* amorphous oxide of Ga and Zn in the atomic ratio 1:1, O atom (neighbours Ga at 1.84 Å (which has 3 O), Ga at 1.84 Å (4 O), Ga at 1.92 Å (5 O); 3.07 Å from the defect) at an O vacancy (charge +1; the missing O was bonded to 2 Ga and 1 Zn; nearest metals Ga at 1.6 Å, Ga at 2.0 Å, Zn at 2.4 Å, Zn at 3.1 Å and Zn at 3.2 Å): r2SCAN (remark: a learned potential made the glass; this form is never the stable one in HSE06) atomic s spin population ρs in the PAW sphere 0.005 electrons, p-orbital spin population in the atom's PAW sphere 0.059 electrons
* a-InGaZnO (In:Ga:Zn = 3:1:1), O atom (neighbours Ga at 1.90 Å (which has 5 O), Ga at 1.90 Å (4 O), In at 2.09 Å (4 O); 4.33 Å from the defect) at an O vacancy holding one H (charge 0; as H on metal; the missing O was bonded to 1 In and 3 Zn; nearest metals Zn at 2.0 Å, Zn at 2.0 Å, In at 2.2 Å, Zn at 2.8 Å and In at 3.0 Å): HSE06 on r2SCAN geometries (remark: a learned potential made the glass; it may ionize in a larger cell; this form is never the stable one in HSE06) atomic s spin population ρs in the PAW sphere 0.008 electrons, p-orbital spin population in the atom's PAW sphere 0.036 electrons
* a-InGaZnO (In:Ga:Zn = 2:3:1), O atom (neighbours Zn at 2.01 Å (which has 5 O), In at 2.15 Å (6 O), In at 2.22 Å (4 O), In at 2.28 Å (6 O); 3.53 Å from the defect) at an O vacancy holding one H (charge 0; as H on metal; the missing O was bonded to 1 In, 1 Ga and 1 Zn; nearest metals Ga at 1.9 Å, Zn at 2.0 Å, In at 2.1 Å, In at 3.2 Å and In at 3.2 Å): r2SCAN (remark: a learned potential made the glass; it may ionize in a larger cell; this form is never the stable one in HSE06) atomic s spin population ρs in the PAW sphere 0.012 electrons, p-orbital spin population in the atom's PAW sphere 0.053 electrons
* amorphous oxide of In and Zn in the atomic ratio 1:5, H atom (neighbours Zn at 1.69 Å (which has 3 O), Zn at 1.76 Å (4 O); nearest O at 2.41 and 2.55 Å) at an O vacancy with one H 2.7 Å away (charge 0; as H on metal; the missing O was bonded to 1 In and 2 Zn; the metals nearest to the vacant site are In at 1.7 Å, Zn at 2.2 Å, Zn at 2.5 Å, Zn at 2.6 Å and Zn at 3.1 Å): r2SCAN (remark: a learned potential made the glass; this form is never the stable one in HSE06) atomic s spin population ρs in the PAW sphere 0.020 electrons
* a-InGaZnO (In:Ga:Zn = 4:2:3), H atom (neighbours In at 2.08 Å (which has 4 O), In at 2.13 Å (5 O), In at 2.15 Å (5 O); nearest O at 2.58 and 2.73 Å) at an O vacancy holding one H (charge 0; as H on metal; the missing O was bonded to 3 In; nearest metals In at 2.0 Å, In at 2.0 Å, In at 2.3 Å, Zn at 2.8 Å and Zn at 3.0 Å): HSE06 on r2SCAN geometries (remark: a learned potential made the glass; it may ionize in a larger cell; this form is never the stable one in HSE06) atomic s spin population ρs in the PAW sphere 0.034 electrons
* amorphous oxide of Ga and Zn in the atomic ratio 5:1, Ga atom (neighbours O at 1.81, 1.84, 1.86 and 1.86 Å; nearest metal Ga at 2.99 Å; 4.68 Å from the defect) at an O vacancy holding one H (charge 0; as H on metal; the missing O was bonded to 3 Ga; nearest metals Ga at 2.0 Å, Ga at 2.0 Å, Ga at 2.1 Å, Ga at 3.2 Å and Ga at 3.4 Å): r2SCAN (remark: a learned potential made the glass; it may ionize in a larger cell; this form is never the stable one in HSE06) atomic s spin population ρs in the PAW sphere 0.010 electrons, p-orbital spin population in the atom's PAW sphere 0.004 electrons, atomic d spin population ρd within the PAW radius 0.001 electrons
* a-InGaZnO4 obtained at a quenching rate of 270 K ps⁻¹, Zn atom (neighbours O at 1.93, 1.94 and 2.01 Å; nearest metal Ga at 2.71 Å; 2.25 Å from the defect) at an O vacancy holding one H (charge 0; as H on metal; the missing O was bonded to 1 In, 1 Ga and 1 Zn; nearest metals Ga at 1.3 Å, Zn at 2.2 Å, In at 2.3 Å, In at 3.1 Å and Ga at 3.5 Å): r2SCAN (remark: a learned potential made the glass; it may ionize in a larger cell; this form is never the stable one in HSE06) atomic s spin population ρs in the PAW sphere 0.026 electrons, p-orbital spin population in the atom's PAW sphere 0.035 electrons, atomic d spin population ρd within the PAW radius 0.019 electrons
* a-InGaZnO (In:Ga:Zn = 3:1:2), O atom (neighbours Ga at 1.85 Å (which has 4 O), In at 2.13 Å (3 O), In at 2.14 Å (5 O); 3.47 Å from the defect) at an O vacancy holding one H (charge 0; as H on metal; the missing O was bonded to 2 In and 1 Ga; nearest metals Ga at 1.8 Å, In at 2.4 Å, In at 2.5 Å, Ga at 3.1 Å and Zn at 3.2 Å): HSE06 on r2SCAN geometries (remark: a learned potential made the glass; it may ionize in a larger cell; this form is never the stable one in HSE06) atomic s spin population ρs in the PAW sphere 0.012 electrons, p-orbital spin population in the atom's PAW sphere 0.047 electrons
* amorphous oxide of In and Zn in the atomic ratio 2:1, In atom (neighbours O at 2.13, 2.17, 2.17 and 2.18 Å; nearest metal Zn at 3.10 Å; 2.05 Å from the defect) with the most spin in its sphere at an O vacancy holding one H (charge 0; as H on metal; the missing O was bonded to 2 In and 1 Zn; nearest metals In at 2.1 Å, In at 2.2 Å, Zn at 2.8 Å, In at 3.5 Å and Zn at 3.7 Å): HSE06 on r2SCAN geometries (remark: a learned potential made the glass; it may ionize in a larger cell; this form is never the stable one in HSE06) atomic s spin population ρs in the PAW sphere 0.182 electrons, p-orbital spin population in the atom's PAW sphere 0.088 electrons, atomic d spin population ρd within the PAW radius 0.004 electrons
* a-InGaZnO (In:Ga:Zn = 1:2:1), O atom (neighbours Ga at 1.91 Å (which has 5 O), Ga at 2.14 Å (3 O), In at 2.16 Å (5 O), In at 2.26 Å (5 O); 3.78 Å from the defect) at an O vacancy holding one H (charge 0; as H on metal; the missing O was bonded to 2 Ga and 1 Zn; nearest metals Ga at 1.7 Å, Ga at 1.9 Å, Zn at 2.6 Å, Ga at 3.0 Å and Ga at 3.2 Å): LAK on r2SCAN geometries (remark: a learned potential made the glass; it may ionize in a larger cell; this form is never the stable one in HSE06) atomic s spin population ρs in the PAW sphere 0.008 electrons, p-orbital spin population in the atom's PAW sphere 0.042 electrons
* amorphous Ga2O3 (a-Ga2O3), O atom (neighbours Ga at 1.87 Å (which has 5 O), Ga at 1.90 Å (5 O), Ga at 2.09 Å (4 O), Ga at 2.11 Å (5 O); 2.28 Å from the defect) at an O vacancy holding one H (charge 0; as H on metal; the missing O was bonded to 3 Ga; nearest metals Ga at 1.6 Å, Ga at 1.8 Å, Ga at 2.3 Å, Ga at 3.3 Å and Ga at 3.7 Å): r2SCAN (remark: a learned potential made the glass; this form is never the stable one in HSE06) atomic s spin population ρs in the PAW sphere 0.013 electrons, p-orbital spin population in the atom's PAW sphere 0.056 electrons
* amorphous In-Ga-Zn oxide (In:Ga:Zn = 1:4:1), In atom (neighbours O at 2.14, 2.14, 2.20, 2.22 and 2.31 Å; nearest metal Zn at 3.06 Å; 2.12 Å from the defect) at an O vacancy with one H 4.3 Å away (charge 0; as H on metal; the missing O was bonded to 3 Ga; the metals nearest to the vacant site are Ga at 1.7 Å, Zn at 2.0 Å, In at 2.1 Å, Ga at 3.1 Å and Zn at 3.4 Å): LAK on r2SCAN geometries (remark: a learned potential made the glass; this form is never the stable one in HSE06) atomic s spin population ρs in the PAW sphere 0.030 electrons, p-orbital spin population in the atom's PAW sphere 0.032 electrons, atomic d spin population ρd within the PAW radius 0.011 electrons